r2SCAN+rVV10 run on Lu2Se2S (space group Fddd) finished: calculated minimum direct energy gap = 1.65 eV
r2SCAN run on thorium aluminum silicide (ThAlSi2) (space group P-3m1) finished: modulus of rigidity (G) = 46 GPa, Young's modulus E = 120 GPa
r2SCAN run on Fe-Co-Ga compound FeCo5Ga2 (space group I4/mmm), (101) slab finished: surface formation energy = 2.1 J/m^2
r2SCAN run on Sc6Te2Se (space group C2/m), (310) surface finished: surface formation energy = 0.8 J/m^2
PBEsol+DMFT at 600 K, paramagnetic run on Ti4CO5 (space group C2/m) finished: m*/m_band (DMFT) = 1.20, γ per formula unit (DMFT) = 12.4 mJ/(mol K²), instantaneous local moment from dynamical mean-field theory = 1.389 Bohr magnetons, long-time local moment from DMFT = 0.11 Bohr magnetons, paramagnetic DMFT band gap = 0.0 eV
HSE06 run on K2MnGe3O8 (space group R3m) finished: calculated VBM–CBM gap = 1.9 eV
r2SCAN run on Mn-Fe compound Mn3Fe (space group Pmmm) finished: largest site-resolved magnetic moment = 3.63 Bohr magnetons, saturation magnetization = 1.22 T, absolute spin polarisation at the Fermi level = 34 %
derived from the RPA on a second structure type (on r2SCAN's orbitals) run on CaPo (space group Fm-3m) finished: absolute value of the energy difference with respect to the sphalerite-type structure in the random-phase approximation = 297 meV/atom
HSE06 run on barium lutetium oxide (Ba3Lu2O6) (space group I4/mmm) finished: calculated VBM–CBM gap = 3.9 eV
r2SCAN+rVV10 run on sodium cadmium arsenide (NaCdAs) (space group P4/nmm) finished: calculated VBM–CBM gap = 0.3 eV
r2SCAN+DMFT at 600 K with a fixed double counting, paramagnetic run on Gd-Co-Al compound Gd2Co2Al (space group Immm) finished: paramagnetic DMFT band gap = 0.0 eV, m*/m_band (DMFT) = 1.26, γ per formula unit (DMFT) = 11.5 mJ/(mol K²), instantaneous local moment from dynamical mean-field theory = 1.411 Bohr magnetons, long-time local moment from DMFT = 0.16 Bohr magnetons
r2SCAN run on GaAsO4·H2O (space group P-1) finished: D_calc = 4.37 g/cm^3, formation energy ΔEcp relative to the most competing phases = -7 meV/atom, cohesive energy Ec = 4.15 eV atom⁻¹
r2SCAN run on lithium calcium tantalum oxide (Li2Ca2Ta3O10) (space group I4/mmm) finished: modulus of rigidity (G) = 75 GPa, Young's modulus E = 190 GPa
r2SCAN+U run on zinc manganese titanium oxide (ZnMnTi2O6) (space group R-3) finished: net spin moment = 0.0 μB per atom
r2SCAN run on gadolinium zinc germanide (GdZnGe) (space group P6_3/mmc), (11-28) slab finished: surface formation energy = 1.3 J/m^2
r2SCAN+U+rVV10 run on FeSO3·3H2O (space group P2_1/c) finished: volume = 9 Å^3/atom